With r2SCAN+rVV10, we obtain for the etch step HBr(g) → Br (on 1 Ru) + H (on 1 O) (HBr splitting its H-Br bond, starting over Ru and O) on bare RuO2(110) (1.18 nm² cell) (remark: r2SCAN+rVV10's magnetism here may be an artefact) a zero-point correction to the reaction energy (from the separated reactants to the product) of 0.17 eV.

Calculations on the reaction TaBr5(g) + SiH4(g) → Ta(SiH3)Br4(g) + HBr(g) with transition-state theory with Eckart tunneling on PW6B95-D3(BJ)//ωB97X-D3(BJ) (remark: not checked against measurements) yield a log10 of the rate constant in cm³ molecule⁻¹ s⁻¹ (100 °C, high-pressure limit) of -30.4, a log10 of the rate constant in cm³ molecule⁻¹ s⁻¹ (200 °C, high-pressure limit) of -26.6, a log10 of the rate constant in cm³ molecule⁻¹ s⁻¹ (300 °C, high-pressure limit) of -24.1 and a log10 of the rate constant in cm³ molecule⁻¹ s⁻¹ (400 °C, high-pressure limit) of -22.3.

With RPBE//r2SCAN+rVV10, we obtain for the ligand transfer F* + BCl3 → Cl* + BFCl2, which hands Cl to a top Zr atom (originally bonded to 6 F; already with 2 Cl in place of as many F) on beta-ZrF4 (100) (in-plane supercell area: 1.54 nm2) (remark: not checked against measurements; other bonds change too) a reaction energy (from the separated reactants to the separated products) of -0.27 eV.

With r2SCAN+rVV10, we obtain for atomic O adsorbed on fluorinated β-Ga2O3(010), with 2.9 terminal F and 8.7 bridging F per nm² (coverage 0.73 per nm²) (remark: the surface is metastable, as it has a lower form; a bond of the surface opens) a shortest bond from adsorbate O to surface Ga of 1.83 Å and a shortest bond from adsorbate O to surface O of 1.47 Å.

With rev-vdW-DF2, we obtain for a double sulfur vacancy on adjacent sites of one atomic plane in suspended monolayer 2H-MoS2 (remark: not checked against measurements) a binding energy (positive if they attract) (between neutral defects) of 0.04 eV.

Calculations on the gas-phase ion-pair formation e⁻ + Ru(iPrCp) → Ru⁺ + iPrCp⁻ + e⁻ with PBE0-D3(BJ)//ωB97X-D3(BJ) (remark: not checked against measurements; an atom's spin-orbit lowering may be too small) yield a thermochemical threshold energy at 0 K of 8.73 eV.

Calculations on the reaction SiCl* → Cl* + Si* on Rh(211) precovered with 23.4 Si per nm² (1.07 nm² cell) with rev-vdW-DF2 (remark: this method missed its lab check on clean surfaces' barriers; the surface itself rearranges; the layer rearranges into a lower form than its reference; an adsorbed state may be short-lived; the layer has a lower arrangement that the search missed; the barrier may be far too high, as the path may not begin at the reactant's lowest pose; counts from the reactant's rearranged layer; the top may be too high, as its layer is in a higher form than the reactant's; only an estimate, as no saddle converged) yield an activation barrier from the adsorbed reactant of 0.58 eV.

With PBEsol + Boltzmann transport with a constant mean free path, we obtain for Mg5Hg3 (P63/mcm) (r2SCAN structure) (remark: the same calculation in r2SCAN missed its lab check) an apparent carrier density from the size of the mean Hall coefficient at 295 K of 1.65 ×10²² cm⁻³ and a Hall mobility at 295 K per nm of mean free path of 2.38 cm²/(V s).

With r2SCAN on r2SCAN+rVV10 geometries, we obtain for one He atom in amorphous silicon oxycarbide with 9% C and no H (modelled as Si42C10O64) (at one cell's lowest site, centred 2.94 Å from the nearest atom of the undisturbed glass, closest contact He to O 2.94 Å) (remark: not checked against measurements; the glass is a bond-switching model) a solution energy (from the free gas, negative if bound) of 0.00 eV.

Calculations on an O atom (bonded to 2 Ga and 1 Zn; 3.09 Å from the defect) at an O vacancy holding one H (charge +1; as H on metal; the missing O was bonded to 3 Ga; nearest metals Ga at 1.7 Å, Ga at 1.9 Å, Ga at 2.0 Å, Zn at 3.5 Å and Zn at 3.5 Å) in amorphous 1:3:2 indium-gallium-zinc oxide with LAK on r2SCAN geometries (remark: such values missed their lab check; a learned potential made the glass) yield a quadrupole coupling C_Q of ¹⁷O of 6.12 MHz.

With r2SCAN+rVV10, we obtain for a short-circuited W(110)/Hf0.5Zr0.5O2(001)/W(110) capacitor with a polar Pca2_1 film (8 cation planes thick, ordered alloy, bcc W strained to fit the film, abrupt single-domain model, polarization counted from cubic fluorite, with 1/6 O removed for each outermost cation at its top interface, polarized toward the top interface) (remark: not checked against measurements) a shift of the top interface's electron barrier from the stoichiometric interface's of -0.15 eV.

With harmonic transition-state theory on optB88-vdW//rev-vdW-DF2, we obtain for Ti(CH3)(NH3)Cl3* → Ti(CH3)Cl3* + NH3* on N/Ti-terminated TiN(100) (remark: the same calculation in rev-vdW-DF2 missed its lab check on barriers; only an estimate, as no saddle converged) a log10 of the forward rate constant in s⁻¹ (200 °C) of 7.2, a log10 of the forward rate constant in s⁻¹ (300 °C) of 8.5 and a log10 of the forward rate constant in s⁻¹ (400 °C) of 9.5.

Calculations on a Ga atom (bonded to 4 O at 1.83 to 1.88 Å) (the lower in coupling of 2 such) in a-In-Ga-O (cation ratio In:Ga = 1:5) (melt-quench model no. 1, without defects) with HSE06 on r2SCAN geometries (remark: such values missed their lab check; a learned potential made the glass; the sign means little, as η is near 1) yield a quadrupole coupling C_Q of ⁷¹Ga of 7.1 MHz.

Calculations on a C atom (in C3H9Si; bonded to 3 H and Si; one of 3 alike) of the adsorbed product of the step SiMe3(NMe2) → SiMe3* + NMe2* on clean GaAs(110) (adsorbed at an areal density of 0.74/nm²) with r2SCAN on r2SCAN+rVV10 geometries (remark: the product may have lower forms) yield a Bader charge of C (ground state) of -0.79 e, a Bader charge of C (with the core hole, counting its charge) of -1.40 e, an adsorbate's gain of Bader electrons with the core hole (which overstates the charge transfer) of 0.31 and a range of the initial-state C 1s shifts over the like atoms (highest less lowest) of 0.16 eV.

Calculations on the reaction CF3Cl(g) + e⁻ → CF3⁺(g) + Cl⁻(g) + e⁻ with ωB97M-V//ωB97X-D3(BJ) (remark: not checked against measurements) yield a thermochemical threshold energy at 0 K of 9.10 eV.

Calculations on the Ruddlesden-Popper form of Sr3Ti2O7 ((001) film at -2% biaxial strain, space group Ccce) with DFT (PBEsol) (remark: not checked against measurements) yield a calculated band gap of 2.1 eV.

With a mean-field microkinetic model on optB88-vdW//rev-vdW-DF2 (worse than guessing on published processes), we obtain for thermal ALD of IrAl on Al/Ir-terminated IrAl(110) from Ir(Me-amd)(CO)2, then Al(CH3)3 (doses: 10 Pa for 2 s then 100 Pa for 10 s, with 5 s purges, Me-amd: N,N'-dimethylacetamidinate) (remark: this model missed its lab check; growth from the precursor alone may be false; the precursor already loosens a ligand as it lands; the model has no sink for the precursor's carbon, so any that stays limits growth; no growth of IrAl, with solid C favoured; that may be false, as this functional puts deposition too far uphill; not yet steady) a net Al growth per cycle (100 °C) of 0.00 atoms/nm², a net Ir growth per cycle (100 °C) of 0.067 atoms/nm², a net Al growth per cycle (400 °C) of 0.029 atoms/nm² and a net Ir growth per cycle (400 °C) of 0.00 atoms/nm².

Calculations on a surface Cu atom (bonded to 9 Cu, and to Zn of the adsorbate; level with the adsorbate-free surface's top heavy atom; one of 3 alike) beside reacted ZnMe2 (split into CH3Zn (on Cu) and CH3 (on Cu)) on bare Cu(111) (coverage 1.14 per nm²) with PBEsol ΔSCF on r2SCAN+rVV10 geometries (remark: its lab check passed, but had no case like this; other products may be lower) yield a core-level Cu 2p3/2 binding energy (from the Fermi level, calibrated to one measured line) of 932.74 eV and a core-level Cu 2p3/2 binding-energy shift (relative to the substrate's own line) of -0.07 eV.

With binary-encounter-Bethe (BEB) theory on Hartree-Fock orbitals with an ωB97M-V threshold, we obtain for gaseous CoOF2 (name: difluorooxocobalt) (remark: not checked against measurements; its ionization threshold is unsure; Hartree-Fock's electronic state may differ from DFT's) a total electron-impact ionization cross section at 15 eV of 0.0559 Å², a total electron-impact ionization cross section at 20 eV of 0.579 Å², a total electron-impact ionization cross section at 30 eV of 2.19 Å², a total electron-impact ionization cross section at 50 eV of 4.11 Å², a total electron-impact ionization cross section at 70 eV of 5.00 Å² and a total electron-impact ionization cross section at 100 eV of 5.50 Å².

Calculations on bis(ethylbenzene)molybdenum adsorbed on amorphous TiO2 with 4.1×10¹⁴ OH/cm² (1.46 nm² periodic slab model) with transition-state theory on optB88-vdW//r2SCAN+rVV10 (remark: not checked against measurements; an electron probably moves on adsorption; one patch of a glass that a learned potential made; the adsorbed molecule is an ion) yield a Arrhenius activation energy of molecular desorption (250 °C) of 1.80 eV, a log10 of the rate constant of molecular desorption in s⁻¹ (150 °C) of -3.0, a log10 of the rate constant of molecular desorption in s⁻¹ (250 °C) of 1.1, a log10 of the rate constant of molecular desorption in s⁻¹ (350 °C) of 3.9 and a log10 of the rate constant of molecular desorption in s⁻¹ (450 °C) of 5.9.

Calculations on a pair of neutral B and N atoms in vacuum (lowest electronic state found, classical scattering, repulsive part of the potential, B projectile on a stationary N target, lab-frame energy) with scalar-relativistic r2SCAN (remark: not checked against measurements) yield a nuclear stopping cross section (at 177 eV) of 97.5 eV Å², a nuclear stopping cross section (at 532 eV) of 131 eV Å², a nuclear stopping cross section (at 1772 eV) of 152 eV Å² and a nuclear stopping cross section (at 5315 eV) of 144 eV Å².

Calculations on an ordered monolayer of the phosphonic acid C12H27O3P (R-PO(OH)2 → RPO3* + H2, R = dodecyl) on bare W(110) (3.54 molecules per nm², 1 per cell) with r2SCAN+rVV10 on rev-vdW-DF2 geometries (remark: this kind of calculation missed its lab check; such changes were mostly too negative) yield a change in work function on coating of -1.70 eV.

Calculations on silver atom replacing aluminum at the Σ3 [1-10](112) symmetric tilt grain boundary in RuAl of CsCl type (one solute per 0.87 nm² of boundary area) with DFT (r2SCAN) (remark: not checked against measurements; a lower, rearranged form isn't counted; the host has moments that may be an artifact) yield a Rice-Wang change in the work of separation per solute atom (negative if embrittling) (solute at its most stable site on either fracture surface) of -1.17 eV, a change in the work of separation per area (solute at its most stable site on either fracture surface) of -0.21 J/m² and a free-surface segregation energy from a substitutional site in bulk RuAl (negative if bound) (solute at its most stable site on either fracture surface) of -1.80 eV.

With transition-state theory on HSE06-D3(BJ)//r2SCAN+rVV10, we obtain for the reaction O-H* + Ru(EtCp)(NC4H4) → O-Ru(EtCp)* + pyrrole (Ru(EtCp)(NC4H4) = (ethylcyclopentadienyl)(pyrrolyl)ruthenium) on amorphous HfO2 with 6.7×10¹⁴ OH/cm² (1.19 nm² supercell, gas pressure 10 Pa) (remark: not checked against measurements; one patch of a glass that a learned potential made) a Arrhenius activation energy of desorption of the gaseous product (250 °C) of 0.51 eV and a log10 of the rate constant of desorption of the gaseous product in s⁻¹ (250 °C) of 12.5.